ligand-exchange pathway from In(C2H5)(CH3)2 + Zn(C2H5)2 to In(C2H5)2(CH3) + Zn(C2H5)(CH3) in the gas phase
functional: PW6B95-D3(BJ)//ωB97X-D3(BJ)
remark: not checked against measurements
reaction enthalpy at 298 K: -4.3 kJ/mol

protolytic elimination of HCl from CrO2Cl2 + HI to form CrO2ClI in the gas phase
functional: r2SCAN-D4//ωB97X-D3(BJ)
remark: the same calculation in ωB97M-V missed its lab check on transition metals' reaction enthalpies
reaction enthalpy at 298 K: -9.5 kJ/mol

the gas-phase ligand exchange Rh(C2H4)2(acac) + GeH4 → RhH(C2H4)2 + GeH3OC(CH3)(CHC(CH3)(O)), acac: acetylacetonate
functional: r2SCAN-D4//ωB97X-D3(BJ)
remark: not checked against measurements
reaction enthalpy at 298 K: 162.0 kJ/mol

gas-phase reaction between RhCl(PF3)2 and SiCl2 yielding the insertion product Rh(SiCl3)(PF3)2
functional: PBE0-D3(BJ)//ωB97X-D3(BJ)
remark: the same calculation in ωB97M-V missed its lab check on transition metals' reaction enthalpies; the bond is only partly broken in the product
reaction enthalpy at 298 K: -238.7 kJ/mol

gas-phase ligand exchange V(N(CH3)2)4 + SiH2Cl2 → V(N(CH3)2)3Cl + SiH2ClN(CH3)2
functional: ωB97M-V//ωB97X-D3(BJ)
remark: not checked against measurements
reaction enthalpy at 298 K: -58.7 kJ/mol
Gibbs energy of reaction at 100 °C and 1 bar: -69.5 kJ/mol
Gibbs energy of reaction at 200 °C and 1 bar: -72.2 kJ/mol
Gibbs energy of reaction at 300 °C and 1 bar: -74.8 kJ/mol
Gibbs energy of reaction at 400 °C and 1 bar: -77.4 kJ/mol

the gas-phase oxidative addition Ir(CH2CHCH2)(CO)3 + N2H4 → Ir(CH2CHCH2)(NH2)2(CO)3
functional: PW6B95-D3(BJ)//ωB97X-D3(BJ)
remark: the same calculation in ωB97M-V missed its lab check on transition metals' reaction enthalpies
reaction enthalpy at 298 K: -15.6 kJ/mol

the gas-phase protolysis AlH2Cl + H2 → AlH3 + HCl
functional: CCSD(T)//ωB97X-D3(BJ)
reaction enthalpy at 298 K: 151.7 kJ/mol

the gas-phase ligand exchange AlH2(C2H5) + SiH4 → AlH3 + SiH3CH2CH3
functional: PBE0-D3(BJ)//ωB97X-D3(BJ)
remark: not checked against measurements
reaction enthalpy at 298 K: -3.3 kJ/mol